Computed values

compound & symmetry & functional & remark & magnetization M [μ_B/atom] \\
\hline
rhombohedral Sr₃YIr₈ & R3m, No. 160 & DFT (r2SCAN) & the magnetic order is undecided & 0.13 \\
monoclinic MgGeO₃ (magnesium metagermanate) & P2₁/c, No. 14 & DFT (r2SCAN) & - & 0.00 \\